DFT results

Crystal & Space group & Functional & Mixing enthalpy with respect to C2/m InCl3 and C2/m InBr3 [meV/atom] \\
\hline
Br2ClIn & C2, #5 & r2SCAN+D4 & 2.283 \\